Calculated properties

r2SCAN+U+rVV10 gives Ag2MnCl4 (space group #65) a minimum splitting between the top two valence bands near the VBM of 0.00 eV, a hole effective mass in the lightest direction of 0.69 m_0, a largest principal effective mass of holes of 0.88 m_0 and an energy separation to the next band at the valence band maximum of 0.04 eV.